r²SCAN+rVV10 predicts that one H2O molecule in a-SiCN:H with 21 at.% H (modeled as Si46N32C26H28) (saddle-point configuration at the bottleneck of a single glass model, ring made of 9 Si, 4 C and 5 N, centered 1.42 Å from the nearest atom of the undeformed glass, closest gas–glass pair H–H at 1.71 Å) (remark: the glass is a bond-switching model; for the intact gas, which may also react with the glass) has a Bader charge of the molecule of -0.02 e, a longest bond length in the molecule of 0.968 Å, a largest displacement of an atom of the glass of 0.56 Å and a strain energy of the glass of 0.59 eV.

r²SCAN+rVV10 predicts that one H2 molecule in non-crystalline Al2O3 (site of lowest insertion energy in one supercell, nearest atom of the unperturbed glass 2.46 Å from its center, tightest contact H–O 2.15 Å, thermal motion neglected) (remark: a learned potential made the glass) has a Bader charge of the molecule of -0.02 e, a bond length in the molecule of 0.756 Å, a largest displacement of an atom of the glass of 0.07 Å and a strain energy of the glass of 0.03 eV.

r²SCAN+rVV10 gives one NH3 molecule in amorphous SiO2 with one OH group to six Si (modelled as Si36O75H6) (at one cell's lowest site, centred 2.4 Å from the nearest atom of the undisturbed glass, closest contact N to H 1.62 Å, at rest) (remark: the glass is a bond-switching model) a Bader charge of the molecule of 0.08 e, a longest bond length in the molecule of 1.019 Å, a largest displacement of an atom of the glass of 1.00 Å and a strain energy of the glass of 0.22 eV.

r²SCAN+rVV10 predicts that one NO molecule in a-SiOC (9 at.% C, H-free, Si42C10O64 supercell) (TS geometry at one supercell's bottleneck, centred 2.82 Å from the nearest atom of the empty host, with a closest N–O contact of 2.87 Å) (remark: the glass is a bond-switching model; the search can miss sites where the gas takes an electron or reacts; what the saddle joins is unconfirmed; the top is approximate, as no saddle converged) has a Bader charge of the molecule of 0.00 e, a share of the free molecule's spin that stays on it of 0.99, a bond length in the molecule of 1.165 Å, a largest displacement of an atom of the glass of 0.03 Å and a strain energy of the glass of 0.00 eV.

r²SCAN+rVV10 gives one CO2 molecule in phosphosilicate glass (P/Si molar ratio 0.125, simulated as Si32P4O74) (transition state with closest guest–host pair C···O at 2.52 Å, in one cell's bottleneck, bounded by a ring of 10 Si plus 10 O and centred 2.09 Å from the nearest atom of the glass without the guest) (remark: the glass is a bond-switching model) a Bader charge of the molecule of -0.04 e, a longest bond length in the molecule of 1.167 Å, a largest displacement of an atom of the glass of 0.50 Å and a strain energy of the glass of 0.48 eV.

r²SCAN+rVV10 predicts that one HF molecule in organosilicate glass (SiCOH) with CH2 as a quarter of its bridges (modelled as Si32C16O48H32) (at one cell's bottleneck, in a ring of 9 Si, 3 C and 6 O atoms, centred 1.52 Å from the nearest atom of the undisturbed glass, closest contact F to H 2.17 Å, at the transition state) (remark: the glass is a bond-switching model) has a Bader charge of the molecule of -0.02 e, a bond length in the molecule of 0.938 Å, a largest displacement of an atom of the glass of 1.22 Å and a strain energy of the glass of 0.19 eV.

r²SCAN+rVV10 gives one H2 molecule in organosilicate glass (SiCOH) with CH3/Si = 1/3 (Si30C10O55H30 model) (at the transition state in the bottleneck of one cell, centered 2.11 Å from the nearest atom of the unperturbed glass, shortest contact H···H 2.25 Å) (remark: the glass is a bond-switching model; the top is approximate, as no saddle converged) a Bader charge of the molecule of 0.00 e, a bond length in the molecule of 0.740 Å, a largest displacement of an atom of the glass of 0.47 Å and a strain energy of the glass of 0.07 eV.

r²SCAN+rVV10 gives one CH4 molecule in methylated silica glass (SiCOH) with three Si atoms for every two methyl groups (simulation cell Si27C18O45H54) (site of lowest insertion energy in one supercell, nearest atom of the unperturbed glass 2.58 Å from its center, tightest contact H–H 2.34 Å, thermal motion neglected) (remark: the glass is a bond-switching model) a Bader charge of the molecule of 0.00 e, a longest bond length in the molecule of 1.092 Å, a largest displacement of an atom of the glass of 0.26 Å and a strain energy of the glass of 0.02 eV.